DFT results

Calculations on BeZn2CdS4 (P-42m, No. 111) with PBEsol yield a formation energy of -0.81 eV/atom.